r²SCAN with HSE06 band edges predicts that a film of Ta₃Sn on HfO₂ (remark: a learned potential made the glass; doubtful) has a hole barrier of 3.74 eV.
r²SCAN+rVV10 gives the Au(001)/N-terminated Ta₂N(0001) interface a work of separation of 1.52 J/m², a work of adhesion (at most twice the metal's surface energy) of 1.52 J/m², a contact angle of 84.6 degrees and a spacing of 1.85 Å.
HSE06 + spin-orbit coupling gives the junction between Ga₀.₆₈₇₅In₀.₃₁₂₅As and Al₀.₁₂₅Ga₀.₈₇₅As₀.₈₇₅Sb₀.₁₂₅ on GaAs(001) an electron barrier from the first layer into the second of 0.389 eV, a hole barrier from the first layer into the second of -0.0154 eV, a calculated first layer's gap of 0.878 eV and a calculated second layer's gap of 1.25 eV.
r²SCAN+rVV10 gives rock-salt HoAs(100) grown on orthorhombic Sc₂Te₃(001) a shortest distance across of 3.03 Å and an interface dipole of -0.631 eV.